Simulation summary

Sr2Sc2(B2O5)(BO3)2 [P-1] / DFT (r2SCAN) / stiffness coefficient c45: 1.0 GPa / stiffness coefficient c46: -5.9 GPa / stiffness coefficient c56: 32.2 GPa
RuMgLaSrO6 [Pc, no. 7] / DFT (r2SCAN) / stiffness coefficient c44: 84.2 GPa / stiffness coefficient c55: 85.3 GPa / stiffness coefficient c66: 76.1 GPa / stiffness coefficient c15: -5.3 GPa / stiffness coefficient c25: -1.2 GPa / stiffness coefficient c35: 2.1 GPa
GaLu5S9 [P-1, no. 2] / DFT (r2SCAN) / stiffness coefficient c44: 31.9 GPa / stiffness coefficient c55: 30.3 GPa / stiffness coefficient c66: 44.0 GPa / stiffness coefficient c14: -1.5 GPa / stiffness coefficient c15: 3.2 GPa / stiffness coefficient c16: -1.0 GPa
TiZrMg2N4 [P2/m, no. 10] / DFT (r2SCAN) / stiffness coefficient c11: 377 GPa / stiffness coefficient c12: 92.4 GPa / stiffness coefficient c13: 82.9 GPa / stiffness coefficient c22: 464 GPa / stiffness coefficient c23: 82.6 GPa / stiffness coefficient c33: 468 GPa
β-Y2NCl3 / DFT (r2SCAN) / stiffness coefficient c44: 14.7 GPa / stiffness coefficient c55: 16.0 GPa / stiffness coefficient c66: 22.9 GPa / stiffness coefficient c15: 6.4 GPa / stiffness coefficient c25: 5.1 GPa / stiffness coefficient c35: 20.0 GPa
SnY6Se2S3 [C2/m, no. 12] / DFT (r2SCAN) / stiffness coefficient c44: 84.2 GPa / stiffness coefficient c55: 41.5 GPa / stiffness coefficient c66: 36.5 GPa / stiffness coefficient c15: 20.2 GPa / stiffness coefficient c25: -12.8 GPa / stiffness coefficient c35: -10.9 GPa
SnSr2F8 [C2/m, no. 12] / DFT (r2SCAN) / stiffness coefficient c11: 123 GPa / stiffness coefficient c12: 16.0 GPa / stiffness coefficient c13: 55.4 GPa / stiffness coefficient c22: 115 GPa / stiffness coefficient c23: 28.3 GPa / stiffness coefficient c33: 109 GPa
wolframite-type ReMnO4 / r²SCAN+U / stiffness coefficient c44: 67.7 GPa / stiffness coefficient c55: 70.8 GPa / stiffness coefficient c66: 53.0 GPa / stiffness coefficient c15: 5.5 GPa / stiffness coefficient c25: -6.6 GPa / stiffness coefficient c35: 12.2 GPa